Computed values

1. AgPdCa₄ (P4/mcc), Zn substitutional on Pd, substituted fraction x = 1/4: HSEsol density of states within about 0.4 eV of the Fermi level 0.577 states/eV per atom